| crystal | symmetry | functional | remark | alloy formation enthalpy from the Pm$\bar{3}$m parent compounds Li$_3$MgO and Li$_3$CoO [meV per atom] |
|---|---|---|---|---|
| Li9Mg2CoO3 | P-3m1 | PET-OMat-S (machine-learned potential) | doubtful | 5.343 |